According to HSE06 on r2SCAN geometries, magnesium-doped cubic BN (space group F-43m), 6.25% B-site substitution, 5.3×10²¹ cm⁻³ (periodic dopants in charge state q = 0, undoped lattice parameters from r2SCAN, w/o SOC) (remark: not checked against measurements) has a shift on doping of the lowest level into which the valence band edge splits of -1.044 eV, a spectral weight of the lowest level into which the valence band edge splits of 20 %, a shift on doping of the second-lowest level into which the valence band edge splits of 0.497 eV and a spectral weight of the second-lowest level into which the valence band edge splits of 74 %.